Simulation summary

K3SmNb2O8 (space group P-3m1) by HSE06 (remark: 4f levels left out) → calculated energy band gap 5.89 eV
SrCr2(SeO3)4 (space group P2/m) by r2SCAN+U → zz component of the Sr electric-field-gradient tensor in its principal axis system 2.59 ×10²¹ V/m², Sr quadrupolar asymmetry parameter η_Q 0.91, Sr quadrupolar coupling constant C_Q (absolute value) 19.1 MHz, highest Sr NQR frequency 2.96 MHz
3R-molybdenum diselenide (space group R3m, No. 160) by r2SCAN+rVV10 shifted to the HSE06 gap → calculated optical absorption onset relative to E_g 0.48 eV, direct-transition absorption onset at α = 10 × 10⁴ cm⁻¹ 1.91 eV, direct optical absorption coefficient α at λ = 589 nm 14 per μm, theoretical maximum power conversion efficiency of a 0.5 μm thick solar cell from direct absorption 17.3 %
RbKNaAs (space group P-3m1, No. 164) by r2SCAN+rVV10 → average QTAIM atomic volume of Rb 32.1 Å3, average QTAIM atomic volume of K 24.8 Å3, average QTAIM atomic volume of Na 13.7 Å3, average QTAIM atomic volume of As 62.8 Å3
Ag2ScInO4 (space group P-3m1, No. 164) by r²SCAN → C11 198 GPa, C12 72.6 GPa, C13 86.1 GPa, C33 340 GPa, C44 10.2 GPa, C14 -0.1 GPa
GaZrSbO6 (space group P42nm, No. 102) by r²SCAN → energy offset between the first and second valence bands 0.31 eV
Cs2TaI4Cl2 (space group C2/m) by HSE06 → calculated energy band gap 1.57 eV
CrNi14Cu (space group P4/mmm, No. 123) by r²SCAN → first-neighbor distance r(Ni–Ni) 2.45 Å, d_NN(Cr–Ni) 2.47 Å, d_NN(Ni–Cu) 2.47 Å
CaB8O11(OH)4 (space group P21) by r²SCAN → energy offset between the first and second valence bands 0.10 eV
BiTiGeO6 (space group P-31c) by r²SCAN → perceptual lightness L* 53, redness (a*) 0.00, b* value -6, CIELAB chroma C* 6
VCuZn3 (space group C2/m, No. 12) by r²SCAN → density of states at the Fermi level 0.38 per eV per atom
CaCu2In3 (space group Cmcm) by r²SCAN → Cu 3d electron count per atom (filled states) 9.8, centroid of the occupied Cu 3d PDOS (E_F = 0) -3.30 eV, In 5s electron count per atom (filled states) 1.2, centroid of the occupied In 5s PDOS (E_F = 0) -6.10 eV, In 5p electron count per atom (filled states) 2.6, centroid of the occupied In 5p PDOS (E_F = 0) -3.11 eV
Hf2GaAl3 (space group R-3m) by r²SCAN → C11 263 GPa, C12 58.3 GPa, C13 62.8 GPa, C33 261 GPa, C44 105 GPa, C14 -7.8 GPa
Tm2Co3Ga9 (space group Cmcm, No. 63) by r²SCAN → orbital-resolved DOS at E_F for Tm 5d (eV⁻¹ per Tm atom) 0.45, orbital-resolved DOS at E_F for Co 3d (eV⁻¹ per Co atom) 0.70, orbital-resolved DOS at E_F for Ga 4s (eV⁻¹ per Ga atom) 0.023, orbital-resolved DOS at E_F for Ga 4p (eV⁻¹ per Ga atom) 0.16
ordered Hf0.25Ti0.75 (space group Cmcm, No. 63) by r²SCAN → C44 51.8 GPa, C55 51.2 GPa, C66 50.5 GPa
ordered Y4Sn2.5Ge0.5 (space group I-4, No. 82) by HSE06 → calculated energy band gap 0.00 eV
ZnFeO(PO4) (space group Cc) by r2SCAN+U → electron effective mass along [010] 46 m₀, conduction-band effective mass along the [101] axis 50 m₀
La3ScSi2 (space group Immm, No. 71) by r²SCAN → saturation magnetisation μ_0M_s 0.14 T, spin polarization at E_F 15 %
Cu5Au7 (space group C2/m, No. 12) by r²SCAN → average QTAIM charge of Cu 0.30 e, average QTAIM charge of Au -0.22 e
hexagonal hafnium diboride by r²SCAN → orbital-resolved DOS at E_F for Hf 5d (eV⁻¹ per Hf atom) 0.19, orbital-resolved DOS at E_F for B 2p (eV⁻¹ per B atom) 0.035
C7H8ClNO3S (space group Cc, No. 9) by r2SCAN+rVV10 → hole effective mass at 16° from the normal to the ab plane 4.3 m₀, hole effective mass along [010] 8.2 m₀, hole mass 16° off the a-axis 19 m₀
AgScCl4 (space group C2/m, No. 12) by r2SCAN+rVV10 → cell volume per atom 24.2 Å3/atom
Y4AsTe2S (space group P2/m, No. 10) by r2SCAN+rVV10 → bare plasma frequency ω_pl 3.35 eV, r.m.s. Fermi speed 5.58 ×10⁵ m/s, ρ_0λ product 26.0 ×10⁻¹⁶ Ω m², smallest principal plasma frequency 2.40 eV, highest plasma frequency ω_p in any direction 3.82 eV, ρλ product along the best axis 20.6 ×10⁻¹⁶ Ω m²
SeF (space group P1, No. 1) by r2SCAN+rVV10 → average QTAIM atomic volume of Se 24.7 Å3, average QTAIM atomic volume of F 14.7 Å3